cubic ScAl [Pm-3m, no. 221], B trapped at a vacancy of Al, boron with 8 Sc and 6 Al in its coordination shell by r2SCAN+rVV10 on rescaled r2SCAN geometries (remark: not checked against measurements) => Eb of interstitial B to the vacancy (no ZPE, Eb > 0 for attraction) 0.77 eV, vacancy trap binding energy for the boron interstitial (attraction positive, r2SCAN ZPVE included) 0.84 eV
V2AlC [P63/mmc], B trapped at a vacancy of C, B next to 6 V by PBEsol on rescaled r2SCAN geometries (remark: not checked against measurements) => Eb of interstitial B to the vacancy (no ZPE, Eb > 0 for attraction) 3.64 eV, vacancy trap binding energy for the boron interstitial (attraction positive, r2SCAN ZPVE included) 3.60 eV
hexagonal Ta2AlC [P6_3/mmc, no. 194], B trapped at a vacancy of Al, boron with 4 Al and 6 Ta in its coordination shell by r2SCAN+rVV10 on rescaled r2SCAN geometries (remark: not checked against measurements; the lowest interstitial has a host atom off its site, which may take a high barrier to reach; in the undisturbed crystal it would dissolve less, bind to vacancies more strongly and perhaps move faster) => Eb of interstitial B to the vacancy (no ZPE, Eb > 0 for attraction) 1.37 eV, vacancy trap binding energy for the boron interstitial (attraction positive, r2SCAN ZPVE included) 1.45 eV